Formula, Space group, Case, Functional, Volume [Å³ per atom]
As2 Co1 Ni1, P-3m1, uniaxially strained by -0.8% along [11-20], PBE, 14.1